{"compound": "cubic HfN", "space_group": "Fm3̄m, cubic", "system": "free-standing 0.64 nm thick (110) film, 4 atomic layers", "method": "r2SCAN meta-GGA", "remark": "this method missed its lab check on elements' work functions; magnetic here, unlike the bulk, perhaps spuriously", "WF [eV]": 3.77}
{"compound": "first intermediate in the aqueous cleavage of the Si-Si bond of SiH(SiH3)F-SiH3 (a cluster model of silicon) by water (helped by H3PO4)", "system": "3 further explicit waters, etchant at 1 mol/L, associative path; at this point: adduct", "method": "B3LYP-D4/C-PCM", "r(Si–Si_leaving) [Å]": 2.474, "new-bond length d(Si–O) [Å]": 1.736, "angle subtended at the central atom by the added group and the leaving group [°]": 92}
{"compound": "C on O's site with added F near the interface of amorphous SiO2 on amorphous InGaZnO4", "system": "4.0 Å into the amorphous InGaZnO4 from interface 1", "method": "r2SCAN meta-GGA", "remark": "one site in one model; includes a wider rearrangement of the stack; an unsure charge correction; not checked against measurements", "defect passivation energy, F₂ molecule reference, mid-gap Fermi level of amorphous InGaZnO₄ (negative = energy released) [eV]": -3.32, "reaction energy of passivation by HF with release of 1/2 H₂, Fermi level at midgap of amorphous InGaZnO₄ (negative = exothermic) [eV]": -0.51}
{"compound": "cluster of 3 Mn atoms on adsorbate-free Si(100) in the p(2×2) buckled-dimer reconstruction", "system": "lowest form found, unreacted with the surface", "method": "rev-vdW-DF2", "remark": "the same calculation in r2SCAN+rVV10 missed its lab check; may include a change of the surface itself; an atom lies within the surface; includes a change of depth between the clusters; the intact adatom is only metastable; the flat form isn't level", "reaction energy for cluster(N) → cluster(N−1) + isolated adatom, all adsorbed [eV]": 0.20}
{"compound": "adsorbed SiHI₂ on iPr-amd-precovered (1.3 nm⁻²) Ni/Si-terminated NiSi(111)", "system": "1.54 nm² cell, iPr-amd: N,N'-diisopropylacetamidinate", "method": "rev-vdW-DF2", "shortest Si-Ni distance (adsorbate Si, surface Ni) [Å]": 2.22, "shortest silicon-silicon bond from adsorbate to surface [Å]": 2.83, "length of the longest I-Si bond within the adsorbed species [Å]": 2.59, "internal Si-H bond length of the adsorbate [Å]": 1.50}
{"compound": "α-quartz SiO2", "space_group": "P3221", "system": "Ge on Si's site next to interstitial Na, net spin 1 μB at charge 0 and 0 μB at charge -1, in a metastable form at charge -1", "method": "DD-r²SCAN", "remark": "one charge is never the lowest (negative U); such values missed their lab check", "Franck–Condon relaxation energy in charge state 0 after a vertical transition from charge state -1 [eV]": 1.97, "Huang–Rhys factor in charge state 0, starting from the geometry of charge state -1": 44, "effective phonon frequency ħΩ for charge state 0 in the 0/-1 configuration coordinate diagram [meV]": 39, "Franck–Condon relaxation energy in charge state -1 after a vertical transition from charge state 0 [eV]": 1.96, "Huang–Rhys factor in charge state -1, starting from the geometry of charge state 0": 50, "effective phonon frequency ħΩ for charge state -1 in the 0/-1 configuration coordinate diagram [meV]": 34}
{"compound": "rhombohedral BaO₃Ti", "system": "point defect Ir_Ba", "method": "DD-RSH-CAM", "remark": "spin-orbit coupling matters here, and is left out; less sure for a partly filled d or f shell; a charge may not be stable", "(+4/+3) transition level above the valence band [eV]": 1.45, "(+4/+3) transition level below the conduction band [eV]": 3.74, "(+3/+2) triple donor level above the valence band [eV]": 1.60, "(+3/+2) triple donor level below the conduction band [eV]": 3.59, "(+2/+1) double donor level above the valence band [eV]": 1.72, "(+2/+1) double donor level below the conduction band [eV]": 3.47}
{"compound": "amorphous In-Zn oxide (In:Zn = 5:1)", "system": "O atom (of a hydroxyl; neighbours In at 2.28 Å (which has 6 O), In at 2.29 Å (6 O), In at 2.45 Å (6 O); H at 0.996 Å; 1.0 Å from the defect) at interstitial H (charge -1; as a hydroxyl; nearest metals In at 2.6 Å, In at 2.8 Å, In at 2.8 Å, In at 2.8 Å and In at 2.8 Å)", "method": "LAK ΔSCF on r²SCAN geometries", "remark": "a learned potential made the glass; it may ionize in a larger cell; metals trap two of the electrons, and in HSE06 such forms are almost never as stable as charge +1; includes a lasting rearrangement of the glass; without the cell's charged background, about 0.2 eV higher per unit of positive charge", "oxygen 1s core-level binding energy minus its mean value in the film without defects [eV]": 1.30}
{"compound": "cubic zinc-blende Al₀.₇₅Sc₀.₂₅N with 2.08% of the cations substituted by Zn and 2.08% by Zr", "system": "stress-free, one quasi-random Al34Sc12ZrZnN48 cell", "method": "r²SCAN+rVV10", "remark": "not checked against measurements", "lattice parameter a [Å]": 4.507}
{"compound": "amorphous InGaZnO4 of low density (5.24 g/cm³)", "system": "Zn atom (neighbours O at 1.87 and 1.91 Å; nearest metal In at 2.91 Å; 1.84 Å from the defect) at an O vacancy with one H 3.8 Å away (charge 0; as H on metal; the missing O was bonded to 1 In and 2 Zn; the metals nearest to the vacant site are Zn at 1.8 Å, In at 1.9 Å, Zn at 2.1 Å, Zn at 2.5 Å and Zn at 3.2 Å)", "method": "HSE06 on r²SCAN geometries", "remark": "a learned potential made the glass; this form is never the stable one in HSE06", "s contribution to the local spin moment in the PAW sphere [electrons]": 0.047, "l = 1 projected spin population in the atom's PAW augmentation sphere [electrons]": 0.047, "d component of the site-projected spin magnetisation (PAW sphere) [electrons]": 0.009}
{"compound": "near-interface N_O in an a-Al₂O₃/a-InGa₃Zn₂O₈ stack", "system": "0.2 Å into the amorphous InGa3Zn2O8 from interface 1, at a site bonded to 1 Al + 1 Ga + 1 Zn", "method": "HISS", "remark": "one site in one model; the glass itself may hold the carrier; a nearby site is lower; a lower state of another sort isn't counted; includes a wider rearrangement of the stack; not converged with the cell's size; an unsure charge correction; its depth differs with its charge; the same calculation in HSE06 missed its lab check", "defect level (+5/+4) above EV of a-InGa₃Zn₂O₈ [eV]": 0.82}
{"compound": "water attack on cluster-modeled ZrO₂ (ZrF₃-OZr(OH)₃) with Zr-O bond rupture in aqueous solution", "system": "3 further explicit waters, in pure water, hydrolysis", "method": "PBE0-D3(BJ)/SMD//B3LYP-D4", "remark": "this method missed its lab check; the change with temperature is unreliable; the metal has fewer neighbors than in many solids, so may react far more easily than its film; the metal may hold too few waters; ωB97M-V's barriers on metals are below measured ones; forms with a further bridge, which can be much lower, were left out", "common logarithm of the transition-state theory (TST) rate per bond per second in pure water at 80 °C": 6.3, "common logarithm of the transition-state theory (TST) rate per bond per second in pure water at 160 °C": 7.6}